Calculated properties

formula	space group	system	theory	elastic-constant Debye temperature T_D [K]
CoNi2Al8	P-1	on the lattice of CoNi2Sn8	r2SCAN meta-GGA	295.3